{"compound": "NbMoS3Se", "space_group": "P3m1", "system": "+3.6% biaxial strain in the (0001) plane", "method": "PBE+D3(BJ)", "density of states within about 0.2 eV of the Fermi level [states/eV per atom]": 0.485, "energy relative to the unstrained cell [meV/atom]": 33.28, "mean in-plane stress, positive in tension [GPa]": 7.758}
{"compound": "TiCrN₂", "space_group": "#123", "system": "(110) in-plane biaxial strain of +1.2%", "method": "PBEsol", "density of states within about 0.2 eV of the Fermi level [states/eV per atom]": 0.398, "mean Fermi velocity [10⁵ m/s]": 4.969, "spin polarisation near the Fermi level [%]": 3.55, "largest spin moment on one atom [μB]": 2.080, "energy relative to the unstrained cell [meV/atom]": 5.009, "mean in-plane stress, positive in tension [GPa]": 7.455}
{"compound": "ReTe₂ (rhenium ditelluride)", "space_group": "#164", "method": "LDA", "density of states within about 0.2 eV of the Fermi level [states/eV per atom]": 0.912, "mean Fermi velocity [10⁵ m/s]": 2.648, "spin polarisation near the Fermi level [%]": 36.39, "largest spin moment on one atom [μB]": 0.769}
{"compound": "RuCoNiSi6", "space_group": "P3m1", "system": "+1.5% biaxial strain in the (0001) plane", "method": "PBE", "density of states within about 0.2 eV of the Fermi level [states/eV per atom]": 0.383, "mean in-plane stress, positive in tension [GPa]": 3.473}
{"compound": "Hf₂ZrMoSi₄", "space_group": "#47", "method": "PW91", "density of states within about 0.2 eV of the Fermi level [states/eV per atom]": 0.572}
{"compound": "Ge₃C", "space_group": "#115", "method": "vdW-DF", "remark": "doubtful", "density of states within about 0.2 eV of the Fermi level [states/eV per atom]": 0.103}
{"compound": "WReS₃Se", "space_group": "#156", "method": "vdW-DF", "density of states within about 0.2 eV of the Fermi level [states/eV per atom]": 0.598}
{"compound": "Co₂InNi", "space_group": "#65", "system": "cell parameters taken from Co₂PdNi", "method": "PW91", "density of states within about 0.2 eV of the Fermi level [states/eV per atom]": 1.288, "mean Fermi velocity [10⁵ m/s]": 2.209, "spin polarisation near the Fermi level [%]": -65.23, "largest spin moment on one atom [μB]": 1.172}
{"compound": "PdNiSi2", "space_group": "P21/m", "method": "PBEsol", "density of states within about 0.2 eV of the Fermi level [states/eV per atom]": 0.354}
{"compound": "AgAuB₂C₂", "space_group": "#164", "system": "(0001) in-plane biaxial strain of -3%", "method": "rev-vdW-DF2", "density of states within about 0.2 eV of the Fermi level [states/eV per atom]": 0.246, "energy relative to the unstrained cell [meV/atom]": 43.32, "mean in-plane stress, positive in tension [GPa]": -22.01}
{"compound": "PdIn", "space_group": "#156", "method": "PBEsol", "remark": "doubtful", "density of states within about 0.2 eV of the Fermi level [states/eV per atom]": 0.463, "mean Fermi velocity [10⁵ m/s]": 5.740}
{"compound": "Mn₃FePd₃Ni", "space_group": "#44", "system": "+3% [100] uniaxial strain, lateral dimensions fixed", "method": "PBEsol", "remark": "not the ground state", "density of states within about 0.2 eV of the Fermi level [states/eV per atom]": 0.818, "spin polarisation near the Fermi level [%]": -62.66, "largest spin moment on one atom [μB]": 3.715, "energy relative to the unstrained cell [meV/atom]": 7.099, "uniaxial stress, positive in tension [GPa]": 5.691}